DFT results

r2SCAN+rVV10 gives MgPbS2 (R3m, #160) a directional harmonic mean hole mass ⟨1/m_h*⟩⁻¹ of 0.707 mₑ.

rev-vdW-DF2 predicts that ordered W0.25Mo0.75Te2 (Pmm2, #25) (+1.6% (010) biaxial strain) has a directional harmonic mean hole mass ⟨1/m_h*⟩⁻¹ of 1.308 mₑ and a mean in-plane normal stress in the tension-positive convention of 2.288 GPa.